Simulation summary

| Crystal | System | Functional | Remark | Reaction energy from the separated reactants to the adsorbed products [eV] | Reaction energy from the separated reactants to the separated products [eV] | Desorption energy of the gaseous by-product [eV] |
|---|---|---|---|---|---|---|
| amorphous HfO2 film surface with an areal OH density of 6.7/nm² | reaction C2H3O2* + H2O → AcOH + OH* at a full inhibitor layer of acetic acid (bound by AcOH + OH* → C2H3O2* + H2O; 6.7 per nm²), in-plane cell area 1.19 nm² | ωB97M-V//r2SCAN+rVV10 | r2SCAN+rVV10 missed its lab check on layers' densities and losses; one patch of a glass that a learned potential made | 0.35 | 1.11 | 0.76 |